Simulation summary

Ru$_{2}$Si (010) (Pnma)/Ba$_{4}$As$_{2}$O (001) (I4/mmm)
functional: r2SCAN+rVV10 with HSE06 band edges
remark: this method failed a lab check: a barrier's change between two metals on one substrate
φ$_{Bn}$: -0.27 eV
φ$_{Bp}$: 1.40 eV

Pt(111) on Al2SiO5(001) (andalusite structure)
functional: r2SCAN+rVV10 with HSE06 band edges
φ$_{Bn}$: 4.16 eV

PdGa/Ge (001) interface
functional: r2SCAN with HSE06 band edges
remark: this method failed its lab check
φ$_{Bn}$: 0.64 eV
φ$_{Bp}$: 0.02 eV

Ti$_{2}$AlN (0001) (P6$_{3}$/mmc)/Dy$_{2}$O$_{2}$Te (103) (I4/mmm)
functional: r2SCAN+rVV10 with HSE06 band edges
remark: this method failed a lab check: a barrier's change between two metals on one substrate; 4f levels left out
φ$_{Bn}$: 0.00 eV
φ$_{Bp}$: 1.66 eV